Simulation summary

- GeO (germanium monoxide), ultrathin sheet: DFT-LDA CBM depth below vacuum 3.32 eV
- Cu2CdGeSeTe3 (space group Cm), (010) surface, 12.8 Å film: DFT (PBEsol) CBM depth below vacuum 4.48 eV
- SrTeO4 (strontium tellurate) (space group C2/c, monoclinic), (001) facet, 4.1 Å film: DFT (PBEsol) CBM depth below vacuum 4.11 eV
- Cd4 S4 Se1 Sn1 (space group R3m, rhombohedral), (11-20) facet, 7.8 Å film: DFT-LDA CBM depth below vacuum 4.51 eV